Calculated properties

optB88-vdW gives Ti4C2Te3Se (space group Amm2) an energy of mixing from Ti2CTe2 and Ti2CSe2 in the I4/mmm structure of -5.011 meV/atom.